hexagonal K$_6$AsBi in P$\bar{6}$m2, #187, +0.5% biaxial strain parallel to (10$\bar{1}$0) by r²SCAN -> calculated band gap 0.42 eV
monoclinic barium molybdenum silver oxide Ba$_2$MoAgO$_6$ in C2/m, #12 by PBEsol -> calculated band gap 0.00 eV
cubic Ta-Ru-In compound TaRu$_2$In in Fm$\bar{3}$m, #225, applied [110]–[001] shear of +2.25% by HSE06 (remark: doubtful) -> calculated band gap 0.20 eV
C8H4N2 in P21/c by HSE06+D3 -> calculated band gap 4.35 eV
orthorhombic C$_{13}$H$_9$NSe in P2$_1$2$_1$2$_1$, #19 by r2SCAN+D4 -> calculated band gap 2.60 eV
tetragonal Mo-Rh compound MoRh$_4$ in I4/mmm, #139 by vdW-DF-cx -> calculated band gap 0.00 eV
tetragonal Mn-Pt-Ni compound MnPt$_3$Ni$_4$ in P4/mmm, #123, +1% biaxial (001) strain at constant perpendicular cell length by HSE06 (remark: not the ground state) -> calculated band gap 0.00 eV
trigonal lead nickel bromide PbNi$_2$Br$_6$ in P$\bar{3}$1m, #162 by rVV10 -> calculated band gap 0.63 eV
LaCoH5 in Immm, at 2 GPa by TASK -> calculated band gap 0.00 eV
orthorhombic ordered Mg$_{0.25}$Zn$_{0.75}$S$_{0.25}$Te$_{0.75}$ in Amm2, #38, uniaxially strained by -2% along [100] by evGW0@r2SCAN -> calculated band gap 1.71 eV
C15 NbCo2 in Fd-3m, -3.6% uniaxial strain along [111], other dimensions held by r²SCAN -> calculated band gap 0.00 eV [observed: unstrained NbCo2 (MgCu2 type, Fd-3m): band gap = 0 eV (a metal, no gap)]
trigonal Ni-Au-Sn-Bi compound Ni$_3$Au$_6$Sn$_2$Bi in P3m1, #156 by r²SCAN -> calculated band gap 0.00 eV
rhombohedral Na$_2$ZrSeO$_6$ in R$\bar{3}$, #148 by HSE06 -> calculated band gap 3.78 eV
tetragonal gallium aluminum arsenide Ga$_2$AlAs$_3$ in I$\bar{4}$m2, #119 by HSE06@PBE -> calculated band gap 1.63 eV
ZrNbF6 in Fm-3m, on the lattice of TiNbF6 by r2SCAN+SOC (remark: doubtful: a missing or small moment may come from starting with too little spin, or none) -> calculated band gap 0.00 eV
tetragonal AgCuHgSnTe$_4$ in I$\bar{4}$, #82, uniaxially strained by -3% along [100] by r²SCAN -> calculated band gap 0.00 eV